* reactant complex of the gas-phase ligand exchange Rh(C2H4)2Cp + Al(CH3)3 → Rh(C2H4)2(CH3) + Al(CH3)2Cp, multiplicity = 1: ωB97X-D3(BJ) Al–C distance (bond formed in the reaction) 3.05 Å, MBO(Al–C) for the bond formed during the reaction 0.00
* gaseous Al(CH2Ph)Cl2: PBE0-D3(BJ) r(Al-C) between the central atom and the ligand 1.941 Å, r(Al-Cl) between the central atom and the ligand 2.088 Å, IAO net atomic charge on the central aluminum atom 1.07 e, net Bader charge on the Al center 2.35 e
* gaseous AlMe2(OSiH3), name: dimethyl(siloxo)aluminium: ωB97X-D3(BJ) distance from the aluminum centre to a ligand carbon atom 1.946 Å, d(Al–O) 1.702 Å, bond angle ∠(C–Al–C) 125 °, smallest angle subtended at aluminum by its carbon and oxygen neighbours 117 °, ∠(C–Al–O)_max 118 °
* ligand-exchange reaction AlH(CH₃)₂ + SiH₃N(CH₃)₂ → AlH(N(CH₃)₂)(CH₃) + SiH₃CH₃ in the gas phase: ωB97X-D3(BJ) Al–C bond distance (reacting bond, first reactant) 1.95 Å, Mayer bond order (MBO) of the reactive Al–C bond in the first reactant 1.06, first reactant's Hirshfeld charge on aluminum 0.55 e, reacting Si-N bond distance in reactant 2 1.72 Å, Mayer bond order of the reacting Si-N bond in the second reactant 1.11, Hirshfeld partial charge on the Si atom of the second reactant 0.34 e
* reactant complex of the gas-phase insertion Al(CH3CH(CH3)O)(CH3)2 + SiH2 → Al(CH3CH(CH3)O)(SiH2CH3)(CH3), multiplicity = 1: ωB97X-D3(BJ) r_Al–C (bond cleaved in the reaction) 1.97 Å, Mayer bond order (MBO) of the Al–C bond cleaved during the reaction 1.08, Al–Si distance (bond formed in the reaction) 2.59 Å, MBO(Al–Si) for the bond formed during the reaction 0.43, Si–C distance (bond formed in the reaction) 3.63 Å, MBO(Si–C) for the bond formed during the reaction 0.00
* product complex of the gas-phase reaction Al(CH3CH(CH3)O)(CH3)2 + Si(OCH3)(OSiH3)3 → Al(CH3CH(CH3)O)(CH3O)(CH3) + Si(CH3)(OSiH3)3, singlet; second reactant: a molecular model of a methoxy group; surface modeled: silica: ωB97X-D3(BJ) r_Al–C (bond cleaved in the reaction) 3.41 Å, Mayer bond order (MBO) of the Al–C bond cleaved during the reaction 0.03, r_Si–O (bond cleaved in the reaction) 3.69 Å, Mayer bond order (MBO) of the Si–O bond cleaved during the reaction 0.00, Al–O distance (bond formed in the reaction) 1.71 Å, MBO(Al–O) for the bond formed during the reaction 1.14
* saddle point for the gas-phase Al(CH₃)₃ + SiH₂Cl₂ → Al(SiHCl₂)(CH₃)₂ + CH₄ silylation reaction, via the spin-singlet route: ωB97X-D3(BJ) length of the Al-C bond being cleaved 2.10 Å, MBO of the breaking Al–C bond 0.68, length of the H-Si bond being cleaved 1.83 Å, MBO of the breaking H–Si bond 0.41, r(Al–Si) for the bond being formed 2.64 Å, Mayer bond order of the forming Al-Si bond 0.36
* gas-phase reaction Al(CH3)3 + Si(OH)(CH3)(OSiH3)2 → Al(OSi(CH3)(OSiH3)2)(CH3)2 + CH4, second reactant: a molecular model of a silanol beside a methyl; surface modeled: a low-k organosilicate: ωB97X-D3(BJ) Al–C bond distance (reacting bond, first reactant) 1.96 Å, Mayer bond order (MBO) of the reactive Al–C bond in the first reactant 1.05, first reactant's Hirshfeld charge on aluminum 0.59 e, reacting H-O bond distance in reactant 2 0.96 Å, Mayer bond order of the reacting H-O bond in the second reactant 0.93
* gas-phase proton-transfer reaction AlH(CH₃)₂ + HCl → AlH(CH₃)Cl + CH₄: ωB97X-D3(BJ) Al–C bond distance (reacting bond, first reactant) 1.95 Å, Mayer bond order (MBO) of the reactive Al–C bond in the first reactant 1.06, first reactant's Hirshfeld charge on aluminum 0.55 e, reacting H-Cl bond distance in reactant 2 1.28 Å, Mayer bond order of the reacting H-Cl bond in the second reactant 0.99
* transition state of the gas-phase ligand exchange MoCp(CO)2(NO) + AlH3 → MoH(CO)2(NO) + AlH2Cp, step 1 of 2 on the singlet surface: ωB97X-D3(BJ) Al–C distance (bond formed in the reaction) 2.26 Å, MBO(Al–C) for the bond formed during the reaction 0.40
* reactant-complex minimum on the gas-phase potential energy surface for Al(CH₃)₃ + SiH₃OH → Al(OSiH₃)(CH₃)₂ + CH₄, singlet; second reactant: a molecular model of a lone silanol, in its smallest model; surface modeled: silica: ωB97X-D3(BJ) r_Al–C (bond cleaved in the reaction) 1.98 Å, Mayer bond order (MBO) of the Al–C bond cleaved during the reaction 1.03, r_H–O (bond cleaved in the reaction) 0.96 Å, Mayer bond order (MBO) of the H–O bond cleaved during the reaction 0.91, Al–O distance (bond formed in the reaction) 2.03 Å, MBO(Al–O) for the bond formed during the reaction 0.39
* transition state of the gas-phase reaction Al(CH3CH(CH3)O)(CH3)2 + Si(NH2)4 → Al(CH3CH(CH3)O)(CH3)(NH2) + Si(CH3)(NH2)3, singlet path; second reactant: a molecular model of an amino group; surface modeled: silicon nitride: ωB97X-D3(BJ) (remark: another of the model's groups binds in the highest saddle, which may lie too low) length of the Al-C bond being cleaved 2.25 Å, MBO of the breaking Al–C bond 0.61, length of the Si-N bond being cleaved 1.80 Å, MBO of the breaking Si–N bond 0.93, r(Al–N) for the bond being formed 2.01 Å, Mayer bond order of the forming Al-N bond 0.56
* reactant complex of the gas-phase ligand exchange Al(CH3CH(CH3)O)(CH3)2 + SiH3N(CH3)2 → Al(CH3CH(CH3)O)(N(CH3)2)(CH3) + SiH3CH3, multiplicity = 1: ωB97X-D3(BJ) r_Al–C (bond cleaved in the reaction) 1.96 Å, Mayer bond order (MBO) of the Al–C bond cleaved during the reaction 1.14, r_Si–N (bond cleaved in the reaction) 1.86 Å, Mayer bond order (MBO) of the Si–N bond cleaved during the reaction 0.79, Al–N distance (bond formed in the reaction) 1.98 Å, MBO(Al–N) for the bond formed during the reaction 0.57
* product complex (PC) for the ligand exchange Al(C₂H₅)₃(g) + Si₂H₆(g) → AlH(C₂H₅)₂(g) + CH₃CH₂SiH₂SiH₃(g), multiplicity = 1: ωB97X-D3(BJ) r_Al–C (bond cleaved in the reaction) 4.11 Å, Mayer bond order (MBO) of the Al–C bond cleaved during the reaction 0.00, r_Si–H (bond cleaved in the reaction) 3.27 Å, Mayer bond order (MBO) of the Si–H bond cleaved during the reaction 0.00, Al–H distance (bond formed in the reaction) 1.60 Å, MBO(Al–H) for the bond formed during the reaction 0.93
* gas-phase reaction Al(CH3CH(CH3)O)(CH3)2 + cyclo[CH2SiH2CH2SiH2] → Al(CH2SiH2CH2SiH2CH3)(CH3CH(CH3)O)(CH3), second reactant: a molecular model of a carbosilane ring of two Si; surface modeled: a low-k organosilicate: ωB97X-D3(BJ) (remark: the new group bends back onto the metal, which a surface may not allow) Al···C distance for the cleaved bond in the product 3.89 Å, Mayer's bond order for the ruptured aluminum-carbon bond in the reaction product 0.00, length of the newly formed Al–C bond in the product 1.95 Å, Al–C Mayer bond order in the product (new bond) 0.99, length of the newly formed Si–C bond in the product 1.86 Å, Si–C Mayer bond order in the product (new bond) 1.16
* gaseous AlMe(OH)2⁻, doublet, anion of: dihydroxo(methyl)aluminium: ωB97X-D3(BJ) (remark: the ion is at best metastable) d(Al–C) 1.992 Å, min. Al-O distance (centre to ligand) 1.763 Å, longest center-to-ligand Al–O distance 1.769 Å, smallest angle subtended at aluminum by its carbon and oxygen neighbours 109 °, ∠(C–Al–O)_max 116 °, bond angle ∠(O–Al–O) 111 °
* the product complex of the gas-phase ligand exchange Ni(CH2CHCH2)Cp + AlH3 → NiH(CH2CHCH2) + AlH2Cp, singlet: ωB97X-D3(BJ) Al–C distance (bond formed in the reaction) 2.08 Å, MBO(Al–C) for the bond formed during the reaction 1.60
* gaseous AlMeCl2(NH2Me): PBE0-D3(BJ) r(Al-C) between the central atom and the ligand 1.944 Å, r(Al-Cl) between the central atom and the ligand 2.140 Å, r(Al-N) between the central atom and the ligand 2.010 Å, IAO net atomic charge on the central aluminum atom 1.02 e, net Bader charge on the Al center 2.40 e
* transition state of the gas-phase reaction Al(CH3CH(CH3)O)(CH3)2 + cyclo[NHSiH2NHSiH2] → Al(NHSiH2NHSiH2CH3)(CH3CH(CH3)O)(CH3), singlet path; second reactant: a molecular model of a silazane ring of two Si; surface modeled: silicon nitride: ωB97X-D3(BJ) length of the Al-C bond being cleaved 2.09 Å, MBO of the breaking Al–C bond 0.65, length of the Si-N bond being cleaved 1.94 Å, MBO of the breaking Si–N bond 0.67, r(Al–N) for the bond being formed 1.91 Å, Mayer bond order of the forming Al-N bond 0.67
* gaseous AlMePh, name: methyl(phenyl)aluminium: ωB97X-D3(BJ) distance from the aluminum centre to a ligand carbon atom 1.967 Å, bond angle ∠(C–Al–C) 116 °
* the transition state of the gas-phase ligand exchange Ni(CH2CHCH2)Cp + Al(CH3)3 → Ni(CH2CHCH2)(CH3) + Al(CH3)2Cp, singlet path, step 1 of 2: ωB97X-D3(BJ) Al–C distance (bond formed in the reaction) 2.32 Å, MBO(Al–C) for the bond formed during the reaction 0.47
* gaseous AlMe3(AsH3): PBE0-D3(BJ) r(Al-C) between the central atom and the ligand 1.973 Å, r(Al-As) between the central atom and the ligand 2.713 Å, IAO net atomic charge on the central aluminum atom 0.98 e, net Bader charge on the Al center 2.30 e
* gaseous AlMe(dmae), name: (2-dimethylaminoethoxo)(methyl)aluminium: ωB97X-D3(BJ) distance from the aluminum centre to a ligand carbon atom 1.980 Å, d(Al–O) 1.764 Å, d(Al–N) 2.094 Å, θ_C-Al-N 104 °, θ_C-Al-O 115 °, θ_N-Al-O 87 °
* reactant complex of the gas-phase ligand exchange Pt(CH3)2(cod) + AlH3 → PtH(CH3)(cod) + AlH2(CH3), singlet; cod: 1,5-cyclooctadiene: ωB97X-D3(BJ) Al–C distance (bond formed in the reaction) 2.92 Å, MBO(Al–C) for the bond formed during the reaction 0.09